Computed values

* C2MoTa [No. 187]: DFT-r2SCAN mean atomic volume 10.9 Å^3/atom